{"formula": "monoclinic HfO2", "sg": "P21/c", "case": "S on O's site, charge -1, spin 1/2, on the O site with 3 Hf at a mean 2.08 Å, about C1 symmetry, nucleus: O with 3 Hf at 2.02 to 2.15 Å, 2.15 Å from the atom with the most spin", "xc": "PBEsol on HSE06 geometries", "Fermi contact hyperfine coupling a_iso of ¹⁷O [MHz]": -1.38, "uniaxial hyperfine constant b of the oxygen-17 nucleus (A∥ = a + 2b) [MHz]": -1.76, "oxygen-17 quadrupole coupling constant (QCC) [MHz]": 1.24, "spin density integrated over the atom's Voronoi cell [electrons]": 0.046}
{"formula": "alpha-quartz SiO2", "sg": "P3221", "case": "B on Si's site next to C on O's site, charge -1, spin 1, about C1 symmetry, nucleus: O with 1 B at 1.47 Å and 1 Si at 1.58 Å, 2.48 Å from the atom with the most spin", "xc": "r²SCAN on HSE06 geometries", "remark": "in a test radical the isotropic part was over 25% off the all-electron value", "Fermi contact hyperfine coupling a_iso of ¹⁷O [MHz]": -15.3, "uniaxial hyperfine constant b of the oxygen-17 nucleus (A∥ = a + 2b) [MHz]": -4.01}